Calculated properties

Sb on the As site (Sb<sub>As</sub>) (site 3 of 6) in ordered In<sub>0.125</sub>Ga<sub>0.875</sub>P<sub>0.25</sub>As<sub>0.75</sub> (space group No. 8) (1 in every 12 substituted) was studied in r²SCAN+D3(BJ)-ATM+SOC (remark: doubtful: it includes the strain energy of another functional's geometry), where its energy of substitution equals 0.6 eV.
Within DFT (r2SCAN), As on the Ge site (As<sub>Ge</sub>) (site 3 of 7) in Sn<sub>3</sub>Ge<sub>7</sub>Si<sub>2</sub> (space group No. 8) (1 in every 21 substituted) is found to have an energy of substitution of 0.5 eV.
Si on the Ti site (Si<sub>Ti</sub>) in γ-titanium monoaluminide (1 in every 16 substituted) was studied in SevenNet-l3i5 (machine-learned potential), where its energy of substitution equals 0.1 eV.
Mn on the Ni site (Mn<sub>Ni</sub>) in FeNiSe<sub>4</sub> (space group No. 12) (1 in every 6 substituted) was studied in SevenNet-0 (machine-learned potential) (remark: doubtful: it includes the strain energy of another functional's geometry), where its energy of substitution equals -0.1 eV.
Sn on the Si site (Sn<sub>Si</sub>) (next to 1 Mo, 5 Si, 2 V and 2 W) in ordered VW<sub>0.5</sub>Mo<sub>0.5</sub>Si<sub>4</sub> (space group No. 10) (1 in every 16 substituted) was studied in DFT (r2SCAN), where its energy of substitution equals 2.1 eV.
Within PET-OMat-S (machine-learned potential), Rh on the As site (Rh<sub>As</sub>) in luzonite Cu<sub>3</sub>AsS<sub>4</sub> (1 in every 4 substituted) is found to have an energy of substitution of -0.1 eV.
Within SevenNet-l3i5 (machine-learned potential), Al on the Zn site (Al<sub>Zn</sub>) in ZnIn<sub>3</sub>AsTe<sub>4</sub> (space group No. 1) (1 in every 4 substituted) is found to have an energy of substitution of 0.0 eV.
Sr substituting for In in Pd3In (space group Pm-3m) (1 in 8) was studied in DFT (PBEsol), where its energy of substitution equals 0.6 eV.
Within r²SCAN-L, Sb substituting for Si (site 4 of 4) in NbW3Si8 (space group P4/mmm) (1 in 32) (remark: doubtful: it includes the strain energy of another functional's geometry) is found to have an energy of substitution of 1.5 eV.
Sn substituting for Al (next to 4 Pt) in Pt2CuAl3 (space group P-4m2) (1 in 12) was studied in DFT (PBEsol), where its energy of substitution equals 0.8 eV.
Zn on the Ag site (Zn<sub>Ag</sub>) in Ag<sub>2</sub>GeSTe<sub>2</sub> (space group No. 8) (1 in every 12 substituted) was studied in DFT (LDA) (remark: doubtful: it includes the strain energy of another functional's geometry), where its energy of substitution equals -0.7 eV.
Hg on the Au site (Hg<sub>Au</sub>) (7-fold site) in Au<sub>2</sub>SnBi<sub>2</sub> (space group No. 2) (1 in every 12 substituted) was studied in SOGGA (remark: doubtful: it includes the strain energy of another functional's geometry), where its energy of substitution equals 0.2 eV.
Within DFT (PBEsol), Ba on the Sr site (Ba<sub>Sr</sub>) in SrPd<sub>4</sub>Si (space group No. 51) (1 in every 4 substituted) is found to have an energy of substitution of 0.3 eV.
Si on the Ge site (Si<sub>Ge</sub>) in NaGaGeS<sub>4</sub> (space group No. 82) (1 in every 4 substituted) was studied in rSCAN (remark: doubtful: it includes the strain energy of another functional's geometry), where its energy of substitution equals -1.1 eV.
Rubidium on the potassium site in FrKCl2 (space group R-3m) (site fraction 1/7) was studied in hybrid DFT (HSE06) (remark: doubtful: it includes the strain energy of another functional's geometry), where its energy of substitution equals 0.0 eV.
In substituting for Si in Cu2ZnSiSe4 (space group Pmn21) (1 in 4) was studied in SevenNet-l3i5 (machine-learned potential), where its energy of substitution equals 0.0 eV.